DFT (r2SCAN) run on orthorhombic YPt2In (space group Amm2, No. 38) finished: bandwidth of hyperbolic dispersion = 0.01 eV, absorptive part ε2 of the interband dielectric function averaged from 800 to 2500 nm = 40
DFT (r2SCAN) run on tetragonal FePd3 (space group I4/mmm, No. 139) finished: electron occupation of the 3d subshell per iron atom = 6.4, normalized first moment of the occupied Fe 3d projected density of states about EF = -3.84 eV, electron occupation of the 4d subshell per palladium atom = 9.3, normalized first moment of the occupied Pd 4d projected density of states about EF = -2.89 eV
DFT (r2SCAN) run on hexagonal Y3Mg3IrPt2 (space group P-62m, No. 189) finished: electron occupation of the 4d subshell per yttrium atom = 2.1, normalized first moment of the occupied Y 4d projected density of states about EF = -2.58 eV, electron occupation of the 5d subshell per iridium atom = 8.6, normalized first moment of the occupied Ir 5d projected density of states about EF = -2.47 eV, electron occupation of the 5d subshell per platinum atom = 9.2, normalized first moment of the occupied Pt 5d projected density of states about EF = -3.58 eV
DFT (r2SCAN) run on CmZn3As3 (space group R-3) finished: nearest-neighbour Zn–As distance = 2.50 Å, nearest-neighbour distance d(Cm–As) = 2.96 Å
r2SCAN+U+rVV10 shifted to the HSE06 gap run on triclinic Tl2Mn2Br7 (space group P-1, No. 2) finished: calculated optical absorption onset relative to Eg = 0.39 eV, photon energy at which the direct absorption coefficient reaches 10 μm⁻¹ = 0.95 eV, ideal PCE at 0.5 μm absorber thickness (direct transitions only) = 10.0 %
DFT (r2SCAN) run on Ca4PtCu3 (space group Pmm2) finished: average QTAIM charge of Ca = 1.33 e, average QTAIM charge of Pt = -1.85 e, average QTAIM charge of Cu = -1.15 e
DFT (r2SCAN) run on monoclinic ordered Na0.5Li0.5ZnF4 (space group C2/m, No. 12) finished: nearest-neighbour Zn–F distance = 1.84 Å, nearest-neighbour Li–F distance = 2.00 Å, nearest-neighbour Na–F distance = 2.18 Å
DFT (r2SCAN) run on monoclinic YAsP4 (space group P21/m, No. 11) finished: pressure derivative of the band gap = -5.2 meV/GPa, calculated volume deformation potential of the band gap aV = 0.35 eV, calculated direct-gap volume deformation potential aV = -0.62 eV, B = 67.7 GPa
DFT (r2SCAN) run on trigonal InTiSbO6 (space group P-31c, No. 163) finished: unsigned quadrupole coupling constant (QCC) of Ti = 13.1 MHz, highest nuclear quadrupole resonance frequency of titanium = 2.80 MHz, EFG Vzz (Sb) = 3.48 ×10²¹ V/m², Sb quadrupolar asymmetry parameter ηQ = 0.00, unsigned quadrupole coupling constant (QCC) of Sb = 45.7 MHz, highest nuclear quadrupole resonance frequency of antimony = 13.7 MHz
DFT (r2SCAN) run on orthorhombic CsGaHP3O10 (space group Pca21, No. 29) finished: electron effective mass m* = 0.51 mₑ
DFT (r2SCAN) run on tetragonal Sr2MnPt4Si3 (space group P-4m2, No. 115) finished: bulk modulus B = 122 GPa
DFT (r2SCAN) run on orthorhombic Y3RhZn2 (space group Cmmm, No. 65) finished: free-carrier plasma energy without interband screening = 3.46 eV, lowest principal unscreened plasma frequency = 3.31 eV, lowest plasmon energy ħω_pl = 12.54 eV, plasmonic quality factor −ε1/ε2 at 633 nm = 0.23, solar-weighted absorptance of an optically thick sample = 43 %, visible transmittance T_vis at a film thickness of 10 nm = 39 %
r2SCAN+rVV10 shifted to the HSE06 gap run on kermesite (Sb2OS2) (space group P-1) finished: static refractive index n(0) = 2.85, electronic contribution to the dielectric constant = 8.12, refractive index n (λ = 589 nm) = 3.19, long-wavelength birefringence = 0.231, optical anisotropy Δn (589 nm) = 0.266, photon energy at which the direct absorption coefficient reaches 1 μm⁻¹ = 2.28 eV [measured: refractive index = 2.75 (kermesite, at 589 nm, anisotropic crystal)]
DFT (r2SCAN) run on cubic HfNiIrIn (space group F-43m, No. 216), 193Ir Mössbauer parameters finished: Ir isomer shift δ (vs. Ir metal) = 0.75 mm/s
DFT (r2SCAN) run on rhombohedral Ca4Ag2ZnIn (space group R-3m, No. 166) finished: ωp = 4.50 eV, rms electron group velocity at EF = 6.49 ×10⁵ m/s, ρλ = 17.3 ×10⁻¹⁶ Ω m², smallest principal plasma frequency = 4.37 eV, plasma frequency along the direction where it is highest = 4.75 eV, ρλ along the most favorable axis = 16.4 ×10⁻¹⁶ Ω m²
DFT (r2SCAN) run on orthorhombic MoPd4Cu (space group Pmmm, No. 47) finished: optical dielectric constant (real part, 633 nm) = -7.8, ε″(633 nm) = 37
r2SCAN+U+rVV10 run on rhombohedral Na2TlCrBr6 (space group R3, No. 146) finished: nearest-neighbour Cr–Br distance = 2.53 Å, nearest-neighbour Na–Br distance = 2.87 Å, nearest-neighbour Tl–Br distance = 3.13 Å
DFT (r2SCAN) run on orthorhombic NiPt3Ge (space group Pnma, No. 62) finished: electronic DOS at the Fermi energy = 0.57 per eV per atom
DFT (r2SCAN) run on Ca2NiCu (space group P21/m) finished: V/N = 22.5 Å3/atom
DFT (r2SCAN) run on TaP2O7 (space group Pa-3) finished: site-projected magnetic moment of Ta = 0.40 μ_B
DFT (r2SCAN) run on tetragonal Mg2CoRh5B2 (space group P4/mbm, No. 127) finished: unsigned quadrupole coupling constant (QCC) of Co = 23.3 MHz, highest nuclear quadrupole resonance frequency of cobalt = 4.98 MHz, EFG Vzz (B) = 0.37 ×10²¹ V/m², B quadrupolar asymmetry parameter ηQ = 0.37, unsigned quadrupole coupling constant (QCC) of B = 0.365 MHz, highest nuclear quadrupole resonance frequency of boron = 0.186 MHz
DFT (r2SCAN) run on La8NiAl2 (space group C2/m) finished: elastic constant C44 = 18.8 GPa, elastic constant C55 = 16.6 GPa, elastic constant C66 = 20.0 GPa, elastic constant C15 = -5.1 GPa, elastic constant C25 = 7.0 GPa, elastic constant C35 = -2.5 GPa
DFT (r2SCAN) run on tetragonal Ca2Sc2Pb2O (space group I4/mmm, No. 139) finished: calculated band gap = 0.00 eV
r2SCAN+U run on orthorhombic TlRa2Cu2CmO7 (space group Pmm2, No. 25) finished: magnitude of the spin contribution to the copper magnetic moment in the presence of SOC = 0.55 μ_B, magnitude of the Cm spin magnetic moment with spin-orbit coupling = 6.29 μ_B